Calculated properties

At the r2SCAN+SOC level, LaCuGa (space group Imm2) shows an average volume per atom of 21.4 Å^3/atom.

According to HISS, BaAuO2 (barium gold oxide) (space group P63/mmc, #194) has an average volume per atom of 23.0 Å^3/atom.